Simulation summary

HSE06 on r2SCAN geometries predicts that an O atom (bonded to 1 In and 3 Zn; 3.33 Å from the defect) at two interstitial H from a split H2 (charge 0; as one H on metal and a hydroxyl; the metals nearest to either H are Zn at 1.6 Å, Zn at 2.4 Å, Zn at 2.5 Å, In at 2.6 Å and In at 2.7 Å) in amorphous In-Zn mixed oxide with a molar In-to-Zn ratio of 1:5 (remark: such values missed their lab check; a learned potential made the glass; includes a lasting rearrangement of the glass) has a NQCC C_Q for ¹⁷O of -2.11 MHz.

HSE06 on r2SCAN geometries predicts that an O atom (bonded to 3 Ga at 1.84 to 1.95 Å) (the higher in coupling of 2 such) in amorphous Ga-Zn mixed oxide with a molar Ga-to-Zn ratio of 2:1 (pristine, quenched model 4) (remark: such values missed their lab check; a learned potential made the glass) has a NQCC C_Q for ¹⁷O of 6.40 MHz.

HSE06 on r2SCAN geometries gives an O atom (bonded to 2 In and 2 Zn; 2.76 Å from the defect) at interstitial H (charge -1; as H on metal; nearest metals Zn at 1.7 Å, Zn at 1.8 Å, Zn at 2.8 Å, Zn at 3.1 Å and In at 3.5 Å) in amorphous In-Zn mixed oxide with a molar In-to-Zn ratio of 1:1 (remark: such values missed their lab check; a learned potential made the glass; usually not the lowest form at this charge) a NQCC C_Q for ¹⁷O of 1.28 MHz.

r²SCAN predicts that an O atom (bonded to 3 Ga; 2.46 Å from the defect) at interstitial H (charge -1; as H on metal; nearest metals Ga at 1.6 Å, Ga at 1.8 Å, Ga at 3.3 Å, Ga at 3.3 Å and Ga at 3.4 Å) in Ga$_{2}$O$_{3}$ in the amorphous phase (remark: such values missed their lab check; a learned potential made the glass; usually not the lowest form at this charge) has a NQCC C_Q for ¹⁷O of 5.66 MHz and an asymmetry parameter of the nuclear quadrupole interaction of 0.53.

r²SCAN predicts that an O atom (bonded to 1 Ga and 3 Zn; 3.09 Å from the defect) at an O vacancy (charge 0; the missing O was bonded to 2 Ga and 1 Zn; nearest metals Zn at 1.5 Å, Ga at 1.9 Å, Ga at 2.4 Å, Ga at 2.9 Å and Zn at 3.2 Å) in amorphous Ga-Zn mixed oxide with a molar Ga-to-Zn ratio of 1:2 (remark: such values missed their lab check; a learned potential made the glass; includes a lasting rearrangement of the glass) has a NQCC C_Q for ¹⁷O of -2.36 MHz and an asymmetry parameter of the nuclear quadrupole interaction of 0.51.

r²SCAN gives an O atom (bonded to 4 Zn; to 5 Zn without the defect; 3.06 Å from the defect) at interstitial H (charge -1; as a hydroxyl; nearest metals Zn at 2.5 Å, Zn at 2.6 Å, Zn at 2.7 Å, Zn at 2.8 Å and Zn at 2.9 Å) in amorphous Ga-Zn mixed oxide with a molar Ga-to-Zn ratio of 1:5 (remark: such values missed their lab check; a learned potential made the glass; metals trap two of the electrons, and in HSE06 such forms are almost never as stable as charge +1; includes a lasting rearrangement of the glass) a NQCC C_Q for ¹⁷O of -2.20 MHz and an asymmetry parameter of the nuclear quadrupole interaction of 0.37.

LAK on r2SCAN geometries predicts that an O atom (neighbours Ga at 1.95 Å (which has 4 O), Zn at 2.07 Å (3 O), Zn at 2.09 Å (5 O), In at 2.11 Å (4 O); 2.42 Å from the defect) at an O vacancy (charge 0; the missing O was bonded to 1 In, 1 Ga and 1 Zn; nearest metals Ga at 1.6 Å, Zn at 1.8 Å, In at 2.5 Å, Zn at 3.2 Å and Ga at 3.3 Å) in amorphous In-Ga-Zn oxide (In:Ga:Zn = 1:2:1) (remark: such values missed their lab check; a learned potential made the glass) has a NQCC C_Q for ¹⁷O of 1.66 MHz and an asymmetry parameter of the nuclear quadrupole interaction of 0.41.

LAK on r2SCAN geometries gives an O atom (bonded to 2 In and 2 Zn; 3.01 Å from the defect) at an O vacancy holding one H (charge +1; as H on metal; the missing O was bonded to 2 In and 2 Zn; nearest metals Zn at 1.9 Å, In at 2.0 Å, Zn at 2.3 Å, In at 2.4 Å and Zn at 3.3 Å) in amorphous In-Zn mixed oxide with a molar In-to-Zn ratio of 1:2 (remark: such values missed their lab check; a learned potential made the glass) a NQCC C_Q for ¹⁷O of 2.18 MHz.